First-principles data

crystal, symmetry, system, functional, remark, result, experiment
InScPbCa, F4̄3m, -, r²SCAN, -, density 6.457 g/cm³; mean distance to the nearest neighbour 3.239 Å; lattice constant a 7.481 Å; mean distance from the Pb site to its 8 nearest neighbours 3.239 Å, -
GaHgBr₄, P1̄, -, r2SCAN+D3(BJ), -, density 5.214 g/cm³; mean distance to the nearest neighbour 2.378 Å; lattice constant a 6.690 Å; lattice constant b 6.773 Å; lattice constant c 9.791 Å; mean distance from the Br site to its first shell of neighbours 2.404 Å, -
TaNb₂HfC₄, Pmm2, -, PBEsol, -, density 10.94 g/cm³; mean distance to the nearest neighbour 2.229 Å; lattice constant a 3.170 Å; lattice constant b 4.476 Å; lattice constant c 6.348 Å; mean distance from the Hf site to its 6 nearest neighbours 2.251 Å, -
Hf2WAu, P4/mmm, -, r²SCAN, -, density 16.30 g/cm³; mean distance to the nearest neighbour 2.878 Å; lattice constant a 3.376 Å; lattice constant c 6.595 Å; mean distance from the W site to its 8 nearest neighbours 2.855 Å, -
MoV₃N₄, P6̄m2, -, r²SCAN, -, density 7.115 g/cm³; mean distance to the nearest neighbour 2.079 Å; lattice constant a 5.538 Å; lattice constant c 2.678 Å; mean distance from the V site to its 6 nearest neighbours 2.075 Å, -
Au₃Na₂KSbAs, R3m, -, HSE06, -, density 6.998 g/cm³; mean distance to the nearest neighbour 2.846 Å; lattice constant a 5.925 Å; lattice constant c 20.43 Å; mean distance from As to its 3 nearest neighbours 2.519 Å; mean distance from Sb to its 3 nearest neighbours 2.690 Å, -
Ag2HgPbSTe3, Cm, -, r²SCAN, -, density 6.692 g/cm³; mean distance to the nearest neighbour 2.639 Å; lattice constant a 8.918 Å; lattice constant b 9.110 Å; lattice constant c 7.726 Å; β of the conventional cell 124.8 °, -
TiW₂, Cmmm, -, r²SCAN, -, density 14.52 g/cm³; mean distance to the nearest neighbour 2.726 Å; lattice constant a 4.480 Å; lattice constant b 13.47 Å; lattice constant c 3.149 Å; mean distance from the Ti site to its 8 nearest neighbours 2.748 Å, -
NbHfAs, P4/nmm, -, r²SCAN, -, density 10.66 g/cm³; mean distance to the nearest neighbour 2.710 Å; lattice constant a 3.829 Å; lattice constant c 7.360 Å; mean distance from the Hf site to its 5 nearest neighbours 2.765 Å, -
ZnMg₅TeS₂Se₃, P1, -, r²SCAN, -, density 3.345 g/cm³; mean distance to the nearest neighbour 2.485 Å; lattice constant a 7.204 Å; lattice constant b 7.213 Å; lattice constant c 7.917 Å; mean distance from S to its 4 nearest neighbours 2.458 Å, -
SnC₅Si₂, Amm2, -, r²SCAN, -, density 3.778 g/cm³; mean distance to the nearest neighbour 1.644 Å; lattice constant a 2.839 Å; lattice constant b 7.708 Å; lattice constant c 9.436 Å; mean distance from the C site to its 4 nearest neighbours 1.925 Å, -
ZrSi2O6, P-31m, -, r²SCAN, -, density 4.763 g/cm³; mean distance to the nearest neighbour 1.816 Å; lattice constant a 4.642 Å; lattice constant c 4.547 Å; mean distance from the Si site to its 6 nearest neighbours 1.777 Å, -
MnPdO₂, R3̄m, -, r²SCAN, -, density 6.953 g/cm³; mean distance to the nearest neighbour 1.994 Å; lattice constant a 2.971 Å; lattice constant c 18.12 Å; mean distance from the Mn site to its 6 nearest neighbours 1.986 Å, -
AsS₂, C2/m, -, r2SCAN+D3(BJ), -, density 3.590 g/cm³; mean distance to the nearest neighbour 2.183 Å; lattice constant a 14.65 Å; lattice constant b 3.683 Å; lattice constant c 11.41 Å; β of the conventional cell 123.3 °, -
TaFeCSe₂, P3m1, -, r2SCAN+D3(BJ), -, density 8.687 g/cm³; mean distance to the nearest neighbour 2.258 Å; lattice constant a 3.254 Å; lattice constant c 8.478 Å; mean distance from the Fe site to its 3 nearest neighbours 2.028 Å, -
NbW₃C₂N₂, Pmm2, -, r²SCAN, -, density 13.78 g/cm³; mean distance to the nearest neighbour 2.185 Å; lattice constant a 2.847 Å; lattice constant b 2.923 Å; lattice constant c 10.09 Å; mean distance from the W site to its 6 nearest neighbours 2.193 Å, -
Cu3BS4, I-42m, -, r²SCAN, -, density 4.365 g/cm³; mean distance to the nearest neighbour 2.054 Å; lattice constant a 5.016 Å; lattice constant c 9.967 Å; mean distance from the B site to its 4 nearest neighbours 1.932 Å, -
Al₄Ag, C2/m, -, PBEsol, -, density 4.395 g/cm³; mean distance to the nearest neighbour 2.801 Å; lattice constant a 9.383 Å; lattice constant b 2.852 Å; lattice constant c 7.009 Å; β of the conventional cell 119.6 °, -
Pt₇Mn, Fm3̄m, -, r²SCAN, not the ground state, density 19.40 g/cm³; mean distance to the nearest neighbour 2.780 Å; lattice constant a 7.864 Å; mean distance from the Pt site to its 12 nearest neighbours 2.780 Å, -
B1 calcium telluride, -, -1.2% equibiaxial strain in (001), PBEsol, -, density 4.548 g/cm³; mean distance to the nearest neighbour 3.112 Å; shortest distance from Te to its first shell of neighbours 3.112 Å; longest distance from Te to its first shell of neighbours 3.161 Å; strain normal to the (001) plane 0.356 %, "unstrained CaTe (B1, Fm-3m): density = 4.33 g/cm³"
Si₅Ge, P3m1, -, r²SCAN, -, density 2.871 g/cm³; mean distance to the nearest neighbour 2.362 Å; lattice constant a 3.873 Å; lattice constant c 9.485 Å; mean distance from the Ge site to its 4 nearest neighbours 2.387 Å, -
ordered Hg₀.₂₅Zn₀.₇₅S₀.₇₅Se₀.₂₅, R3m, -, r²SCAN, -, density 5.442 g/cm³; mean distance to the nearest neighbour 2.388 Å; lattice constant a 7.915 Å; lattice constant c 9.649 Å; mean distance from the Hg site to its 4 nearest neighbours 2.557 Å, -
zinc germanium arsenide (ZnGeAs₂), P4̄m2, -, r²SCAN, -, density 5.305 g/cm³; mean distance to the nearest neighbour 2.435 Å; lattice constant a 3.981 Å; lattice constant c 5.685 Å; shortest distance from Zn to another atom 2.425 Å, "ZnGeAs2 (chalcopyrite, I-42d): density = 5.32 g/cm³"
3R-copper aluminum oxide, -, -, r²SCAN, -, density 5.140 g/cm³; mean distance to the nearest neighbour 1.872 Å; lattice constant a 2.845 Å; lattice constant c 16.94 Å; mean distance from the Cu site to its 2 nearest neighbours 1.861 Å, "density = 5.104 g/cm³ (rhombohedral, X-ray), a = 2.86, c = 16.95 Å (delafossite)"
SnZnAu₂STe₃, Cm, -, r²SCAN, -, density 7.096 g/cm³; mean distance to the nearest neighbour 2.536 Å; lattice constant a 8.563 Å; lattice constant b 8.746 Å; lattice constant c 7.531 Å; β of the conventional cell 124.5 °, -
Mn2CoIn, P4mm, -, r²SCAN, -, density 7.810 g/cm³; mean distance to the nearest neighbour 2.616 Å; lattice constant a 3.134 Å; lattice constant c 6.138 Å; mean distance from the In site to its 14 nearest neighbours 2.939 Å, -
YScPdZn, Amm2, -, r²SCAN, -, density 6.065 g/cm³; mean distance to the nearest neighbour 2.794 Å; lattice constant a 4.444 Å; lattice constant b 3.621 Å; lattice constant c 10.40 Å; mean distance from the Zn site to its 9 nearest neighbours 2.890 Å, -
Si₂SO₃, C2, -, r²SCAN, -, density 2.271 g/cm³; mean distance to the nearest neighbour 1.698 Å; lattice constant a 8.854 Å; lattice constant b 4.845 Å; lattice constant c 5.356 Å; β of the conventional cell 119.9 °, -
Cd₃Pt, Pmmm, -, r²SCAN, -, density 11.81 g/cm³; mean distance to the nearest neighbour 2.890 Å; lattice constant a 3.053 Å; lattice constant b 4.050 Å; lattice constant c 6.053 Å; mean distance from the Cd site to its 12 nearest neighbours 2.994 Å, -
NbZrSi₂Sb₂, P4mm, -, r²SCAN, -, density 6.941 g/cm³; mean distance to the nearest neighbour 2.756 Å; lattice constant a 3.696 Å; lattice constant c 8.473 Å; mean distance from the Si site to its 8 nearest neighbours 2.685 Å, -
ZnBeSe₂, Pmc2₁, -, r²SCAN, -, density 4.859 g/cm³; mean distance to the nearest neighbour 2.292 Å; lattice constant a 3.803 Å; lattice constant b 6.639 Å; lattice constant c 6.290 Å; mean distance from the Se site to its 4 nearest neighbours 2.348 Å, -
ordered TiPtNiIn₀.₅Al₀.₅, P4̄m2, -, r²SCAN, -, density 10.55 g/cm³; mean distance to the nearest neighbour 2.622 Å; lattice constant a 4.246 Å; lattice constant c 6.504 Å; mean distance from the Ni site to its 13 nearest neighbours 2.798 Å, -